Calculated properties

Compound	Case	Method	Remark	Result
In-Ga-Zn oxide (amorphous, 3:1:1 metal atomic ratio)	O atom (neighbours Ga at 1.99 Å (which has 5 O), In at 2.11 Å (6 O), In at 2.15 Å (6 O), In at 2.24 Å (6 O)), melt-quench model no. 4, without defects, 1 eV smearing, energy calibration from the experimental ZnO peak position	r2SCAN with a full core hole	such values missed their lab check; a learned potential made the glass	O K-edge absorption threshold (taken at a cross-section of 0.25 Mb) 532.41 eV; centroid energy of the O K-edge absorption spectrum between 528 and 548 eV 538.43 eV; energy position of peak 1 of 2 in the O K-edge X-ray absorption near-edge structure 534.4 eV; absorption peak position E_peak at the O K edge (peak 2 of 2) 538.8 eV
In-Ga-Zn oxide (amorphous, 5:1:6 metal atomic ratio)	O atom (of those within 4 Å) whose 1s level changes most at an O vacancy (charge +2)	r2SCAN with half a core hole	such values missed their lab check; a learned potential made the glass; some sites aren't minima in HSE06; some sites include a lasting rearrangement of the glass	onset energy E_onset of the O K absorption edge at 0.25 Mb (average of 16 site values, 1 eV broadening, calibrated against the measured ZnO peak) 531.09 eV; min E_onset of the O K edge (16 sites, σ_abs = 0.25 Mb, broadening 1 eV, aligned to exp. ZnO peak) 530.13 eV; maximum O K-edge absorption onset over 16 sites (cross-section threshold 0.25 Mb, 1 eV broadening, calibrated to the measured ZnO peak) 532.08 eV; site-to-site variation in the oxygen K-edge onset (1σ, 16 sites) 0.50 eV; O K-edge XAS centroid (528–548 eV, 1 eV broadening, calibrated to the measured ZnO peak, averaged over 16 sites) 538.44 eV; lowest O K-edge XAS centroid among 16 sites (528–548 eV window, 1 eV broadening, aligned to the experimental peak of ZnO) 537.78 eV
non-crystalline In-Ga oxide of metal composition In:Ga = 3:1	O atom (neighbours In at 2.01 Å (which has 4 O), In at 2.08 Å (6 O), In at 2.11 Å (5 O)), melt-quench model no. 2, without defects, 1 eV smearing, energy calibration from the experimental ZnO peak position	r2SCAN with half a core hole	such values missed their lab check; a learned potential made the glass	O K-edge absorption threshold (taken at a cross-section of 0.25 Mb) 530.88 eV; centroid energy of the O K-edge absorption spectrum between 528 and 548 eV 538.56 eV; energy position of peak 1 of 3 in the O K-edge X-ray absorption near-edge structure 533.3 eV; absorption peak position E_peak at the O K edge (peak 2 of 3) 543.2 eV; photon energy at the 3rd of 3 O K-edge absorption maxima 545.3 eV
In-Ga-Zn oxide (amorphous, 1:1:2 metal atomic ratio)	O atom (neighbours Zn at 1.94 Å (which has 4 O), Zn at 1.97 Å (4 O), In at 2.17 Å (6 O)), melt-quench model no. 1, without defects, 1 eV smearing, energy calibration from the experimental ZnO peak position	r2SCAN with a full core hole	such values missed their lab check; a learned potential made the glass	O K-edge absorption threshold (taken at a cross-section of 0.25 Mb) 531.36 eV; centroid energy of the O K-edge absorption spectrum between 528 and 548 eV 538.16 eV; energy position of peak 1 of 3 in the O K-edge X-ray absorption near-edge structure 533.8 eV; absorption peak position E_peak at the O K edge (peak 2 of 3) 537.9 eV; photon energy at the 3rd of 3 O K-edge absorption maxima 544.6 eV
InGaZnO4 in the amorphous state	O atom (neighbours Ga at 1.97 Å (which has 5 O), In at 2.06 Å (5 O), Ga at 2.17 Å (5 O), In at 2.22 Å (6 O)), melt-quench model no. 8, without defects, 1 eV smearing, energy calibration from the experimental ZnO peak position	LAK with a full core hole on r2SCAN geometries	such values missed their lab check; a learned potential made the glass	O K-edge absorption threshold (taken at a cross-section of 0.25 Mb) 532.07 eV; centroid energy of the O K-edge absorption spectrum between 528 and 548 eV 538.69 eV; energy position of peak 1 of 3 in the O K-edge X-ray absorption near-edge structure 534.3 eV; absorption peak position E_peak at the O K edge (peak 2 of 3) 537.2 eV; photon energy at the 3rd of 3 O K-edge absorption maxima 541.9 eV
In-Ga-Zn oxide (amorphous, 10:1:1 metal atomic ratio)	O atom (neighbours In at 2.05 Å (which has 4 O), In at 2.05 Å (5 O), In at 2.07 Å (5 O)), melt-quench model no. 3, without defects, 1 eV smearing, energy calibration from the experimental ZnO peak position	r2SCAN with a full core hole	such values missed their lab check; a learned potential made the glass	O K-edge absorption threshold (taken at a cross-section of 0.25 Mb) 531.31 eV; centroid energy of the O K-edge absorption spectrum between 528 and 548 eV 538.17 eV; energy position of peak 1 of 3 in the O K-edge X-ray absorption near-edge structure 532.5 eV; absorption peak position E_peak at the O K edge (peak 2 of 3) 535.6 eV; photon energy at the 3rd of 3 O K-edge absorption maxima 538.9 eV
Ga2O3 in the amorphous state	O atom (of a hydroxyl; neighbours Ga at 1.88 Å (which has 4 O), Ga at 2.08 Å (5 O); H at 0.977 Å; 0.98 Å from the defect) at interstitial H (charge +1; as a hydroxyl; nearest metals Ga at 2.4 Å, Ga at 2.5 Å, Ga at 2.5 Å, Ga at 2.7 Å and Ga at 2.8 Å), 1 eV smearing, energy calibration from the experimental ZnO peak position	LAK with a full core hole on r2SCAN geometries	such values missed their lab check; a learned potential made the glass	O K-edge absorption threshold (taken at a cross-section of 0.25 Mb) 533.78 eV; centroid energy of the O K-edge absorption spectrum between 528 and 548 eV 539.63 eV; O K-edge XAS peak position (only peak) 538.5 eV
In-Ga-Zn oxide (amorphous, 4:2:3 metal atomic ratio)	O atom (neighbours Zn at 1.86 Å (which has 4 O), Zn at 1.94 Å (4 O), In at 2.06 Å (4 O)), melt-quench model no. 3, without defects, 1 eV smearing, energy calibration from the experimental ZnO peak position	r2SCAN with a full core hole	such values missed their lab check; a learned potential made the glass	O K-edge absorption threshold (taken at a cross-section of 0.25 Mb) 531.52 eV; centroid energy of the O K-edge absorption spectrum between 528 and 548 eV 538.49 eV; energy position of peak 1 of 3 in the O K-edge X-ray absorption near-edge structure 534.4 eV; absorption peak position E_peak at the O K edge (peak 2 of 3) 536.5 eV; photon energy at the 3rd of 3 O K-edge absorption maxima 545.0 eV
amorphous In-Ga-Zn oxide (In:Ga:Zn = 1:1:4)	O atom (neighbours Ga at 1.86 Å (which has 4 O), Zn at 2.07 Å (4 O), Zn at 2.09 Å (4 O), In at 2.19 Å (5 O); 2.15 Å from the defect) at an O vacancy (charge 0; the missing O was bonded to 1 In, 1 Ga and 1 Zn; nearest metals In at 1.9 Å, Zn at 2.0 Å, Ga at 2.0 Å, Zn at 3.2 Å and Zn at 3.3 Å), 1 eV broadening, energy scale calibrated to ZnO's measured peak	r2SCAN with half a core hole	such values missed their lab check; a learned potential made the glass; it may ionize in a larger cell	O K-edge absorption threshold (taken at a cross-section of 0.25 Mb) 531.50 eV; centroid energy of the O K-edge absorption spectrum between 528 and 548 eV 538.84 eV; energy position of peak 1 of 3 in the O K-edge X-ray absorption near-edge structure 534.3 eV; absorption peak position E_peak at the O K edge (peak 2 of 3) 539.1 eV; photon energy at the 3rd of 3 O K-edge absorption maxima 542.0 eV
In-Ga-Zn oxide (amorphous, 4:1:1 metal atomic ratio)	O atom (neighbours Zn at 2.08 Å (which has 4 O), In at 2.09 Å (6 O), In at 2.11 Å (5 O), In at 2.21 Å (6 O)), melt-quench model no. 3, without defects, 1 eV smearing, energy calibration from the experimental ZnO peak position	r2SCAN with half a core hole	such values missed their lab check; a learned potential made the glass	O K-edge absorption threshold (taken at a cross-section of 0.25 Mb) 531.88 eV; centroid energy of the O K-edge absorption spectrum between 528 and 548 eV 538.63 eV; energy position of peak 1 of 3 in the O K-edge X-ray absorption near-edge structure 533.6 eV; absorption peak position E_peak at the O K edge (peak 2 of 3) 536.8 eV; photon energy at the 3rd of 3 O K-edge absorption maxima 539.6 eV
In-Ga-Zn oxide (amorphous, 1:3:6 metal atomic ratio)	O atom (of a hydroxyl; neighbours Ga at 1.89 Å (which has 4 O), Zn at 2.06 Å (4 O); H at 0.965 Å; 0.97 Å from the defect) at interstitial H (charge +1; as a hydroxyl; nearest metals Ga at 2.4 Å, Zn at 2.6 Å, Zn at 2.7 Å, Zn at 2.8 Å and Ga at 3.2 Å), 1 eV smearing, energy calibration from the experimental ZnO peak position	LAK with a full core hole on r2SCAN geometries	such values missed their lab check; a learned potential made the glass	O K-edge absorption threshold (taken at a cross-section of 0.25 Mb) 532.77 eV; centroid energy of the O K-edge absorption spectrum between 528 and 548 eV 539.31 eV; energy position of peak 1 of 4 in the O K-edge X-ray absorption near-edge structure 536.5 eV; absorption peak position E_peak at the O K edge (peak 2 of 4) 538.3 eV; photon energy at the 3rd of 4 O K-edge absorption maxima 541.9 eV; O K-edge XAS peak position (4th of 4 peaks) 546.2 eV
amorphous In2O3	O atom (neighbours In at 2.09 Å (which has 6 O), In at 2.15 Å (6 O), In at 2.18 Å (6 O), In at 2.32 Å (6 O)), defect-free, quenched sample 2, 1 eV broadening, energy scale calibrated to ZnO's measured peak	LAK with a full core hole on r2SCAN geometries	such values missed their lab check; a learned potential made the glass	O K-edge absorption threshold (taken at a cross-section of 0.25 Mb) 531.48 eV; centroid energy of the O K-edge absorption spectrum between 528 and 548 eV 538.27 eV; energy position of peak 1 of 2 in the O K-edge X-ray absorption near-edge structure 534.0 eV; absorption peak position E_peak at the O K edge (peak 2 of 2) 538.0 eV
amorphous In-Zn oxide (In:Zn = 1:1)	O atom (neighbours Zn at 2.01 Å (which has 4 O), In at 2.07 Å (4 O), In at 2.20 Å (6 O); 2.69 Å from the defect) at an O vacancy (charge +2; the missing O was bonded to 2 In and 2 Zn; nearest metals Zn at 2.1 Å, In at 2.3 Å, In at 2.5 Å, Zn at 3.0 Å and Zn at 3.1 Å), 1 eV broadening, energy scale calibrated to ZnO's measured peak	r2SCAN with half a core hole	such values missed their lab check; a learned potential made the glass	O K-edge absorption threshold (taken at a cross-section of 0.25 Mb) 530.94 eV; centroid energy of the O K-edge absorption spectrum between 528 and 548 eV 538.10 eV; energy position of peak 1 of 3 in the O K-edge X-ray absorption near-edge structure 533.6 eV; absorption peak position E_peak at the O K edge (peak 2 of 3) 537.8 eV; photon energy at the 3rd of 3 O K-edge absorption maxima 542.7 eV
In-Ga-Zn oxide (amorphous, 1:2:1 metal atomic ratio)	O atom (neighbours Zn at 1.93 Å (which has 4 O), Zn at 1.94 Å (4 O), Zn at 2.01 Å (4 O), Ga at 2.02 Å (5 O)), melt-quench model no. 4, without defects, 1 eV smearing, energy calibration from the experimental ZnO peak position	r2SCAN with a full core hole	such values missed their lab check; a learned potential made the glass	O K-edge absorption threshold (taken at a cross-section of 0.25 Mb) 532.60 eV; centroid energy of the O K-edge absorption spectrum between 528 and 548 eV 538.83 eV; energy position of peak 1 of 3 in the O K-edge X-ray absorption near-edge structure 534.7 eV; absorption peak position E_peak at the O K edge (peak 2 of 3) 536.8 eV; photon energy at the 3rd of 3 O K-edge absorption maxima 542.9 eV
In-Ga-Zn oxide (amorphous, 3:1:2 metal atomic ratio)	O atom (neighbours In at 2.16 Å (which has 5 O), In at 2.16 Å (5 O), Ga at 2.17 Å (5 O), In at 2.24 Å (6 O)), melt-quench model no. 4, without defects, 1 eV smearing, energy calibration from the experimental ZnO peak position	LAK with a full core hole on r2SCAN geometries	such values missed their lab check; a learned potential made the glass	O K-edge absorption threshold (taken at a cross-section of 0.25 Mb) 530.94 eV; centroid energy of the O K-edge absorption spectrum between 528 and 548 eV 538.55 eV; energy position of peak 1 of 3 in the O K-edge X-ray absorption near-edge structure 533.0 eV; absorption peak position E_peak at the O K edge (peak 2 of 3) 535.8 eV; photon energy at the 3rd of 3 O K-edge absorption maxima 539.3 eV
non-crystalline In-Zn oxide of metal composition In:Zn = 1:3	O atom (of a hydroxyl; neighbours Zn at 2.03 Å (which has 4 O), Zn at 2.04 Å (4 O), Zn at 2.09 Å (4 O); H at 1.003 Å; 1.0 Å from the defect) at interstitial H (charge +1; as a hydroxyl; nearest metals Zn at 2.3 Å, Zn at 2.4 Å, Zn at 2.4 Å, Zn at 2.6 Å and Zn at 2.6 Å), 1 eV smearing, energy calibration from the experimental ZnO peak position	r2SCAN with half a core hole	such values missed their lab check; a learned potential made the glass	O K-edge absorption threshold (taken at a cross-section of 0.25 Mb) 533.63 eV; centroid energy of the O K-edge absorption spectrum between 528 and 548 eV 540.16 eV; O K-edge XAS peak position (only peak) 540.6 eV